HSE06 on r²SCAN geometries gives a Ga atom (bonded to 4 O; 3.96 Å from the defect) at an O vacancy holding one H (charge -1; as H on metal; the missing O was bonded to 1 In and 3 Zn; nearest metals Zn at 1.7 Å, Zn at 1.9 Å, Zn at 2.6 Å, In at 3.1 Å and Ga at 3.3 Å) in amorphous InGaZnO4 (remark: such values missed their lab check; a learned potential made the glass; metals trap two of the electrons, and in HSE06 such forms are almost never as stable as charge +1) a C_Q (e²qQ/h) of ⁷¹Ga of -20.7 MHz.
LAK on r²SCAN geometries gives a Ga atom (bonded to 4 O; 3.94 Å from the defect) at an O vacancy (charge +2; the missing O was bonded to 1 In, 1 Ga and 1 Zn; nearest metals Zn at 1.7 Å, Ga at 2.0 Å, In at 2.3 Å, Ga at 2.6 Å and Ga at 2.8 Å) in amorphous multicomponent oxide with In, Ga and Zn cations in a mole ratio of 1:3:2 (remark: such values missed their lab check; a learned potential made the glass) a C_Q (e²qQ/h) of ⁷¹Ga of -14.9 MHz.